Calculated properties

| Compound | Space group | Case | Method | Remark | Result |
|---|---|---|---|---|---|
| tungsten mononitride | Pm-3m | Pt-on-N substitution (PtN) | optB86b-vdW on r2SCAN geometries | not checked against measurements | heat of solution of platinum (references: bulk Pt, N2) 4.27 eV |
| anatase TiO2 (I41/amd) containing 4.6×10²⁰ cm⁻³ substitutional F on O sites (0.781% site fraction) | - | periodic array of neutral dopants, at the undoped r2SCAN lattice, site symmetry mm2 | r2SCAN meta-GGA | not checked against measurements | mean nearest-neighbour distance of fluorine 2.106 Å; length of the shortest bond to fluorine 2.054 Å; length of the longest bond between fluorine and its nearest neighbours 2.210 Å; shift of F away from its nominal lattice site 0.11 Å; mean radius R_1 of the replaced atom's first coordination shell in the dopant-free host 1.951 Å |
| TaN | P-6m2 | interstitial Cl, Cl takes a site of N and pushes that atom out, under 1 bar of Cl2, if no compound forms | PBEsol on rescaled r2SCAN geometries | not checked against measurements; the small cell strains the interstitial, raising its energy | log10 of the equilibrium concentration of dissolved Cl in atoms per host atom at 100 °C -125.4; log10 of the equilibrium concentration of dissolved Cl in atoms per host atom at 400 °C -71.6; log10 of the equilibrium concentration of dissolved Cl in atoms per host atom at 800 °C -46.6 |
| gas-phase dissociative electron attachment e⁻ + CoCp(py) → Co(py) + Cp⁻ | - | py: pyridine | ωB97M-V//ωB97X-D3(BJ) | not checked against measurements | thermodynamic threshold energy at 0 K 1.76 eV |
| the reaction CH3O* → CH3* + O* on Al/Cu-terminated η2-CuAl(001) (axes b < c < a) | - | - | rev-vdW-DF2 | this method missed its lab check | activation barrier relative to the adsorbed reactant 1.61 eV |
| wurtzite AlN | P63mc | Ge on Al's site next to S on N's site, charge -1, spin 1/2, about Cs symmetry, nucleus: N with 4 Al at 1.86 to 1.91 Å, 3.16 Å from the atom with the most spin | HSE06 hybrid DFT | - | a_iso(¹⁴N) 18.9 MHz; dipolar hyperfine coupling T of ¹⁴N (A∥ = A_iso + 2T) 1.52 MHz; e²Qq/h (¹⁴N) -0.28 MHz; electric field gradient asymmetry parameter 0.44; integrated spin magnetization in the atom's Voronoi volume 0.042 electrons; net s-electron spin within the atom's projector augmented-wave sphere 0.006 electrons |
| Si-C bond cleavage of the SiF3-C6H5 cluster by the OH⁻ anion in aqueous solution (pristine or plasma-exposed low-k film model) | - | 3 extra explicit H2O, [etchant] = 1 M, associative pathway | ωB97M-V/C-PCM//B3LYP-D4 | this method missed its lab check | Δ‡G at 25 °C (greatest increase from the reactants or any preceding local minimum) 125.3 kJ/mol; log10 of the Eyring rate constant per bond (s⁻¹) at 25 °C and 1 M etchant -9.2 |
| Al3Hf | I4/mmm | TiAl3 prototype, Pearson symbol tI8 | PBEsol on rescaled r2SCAN geometries | not checked against measurements | bulk Sharvin conductance per unit area in the [11-1] direction at 300 K 0.485 ×10¹⁵ S/m² |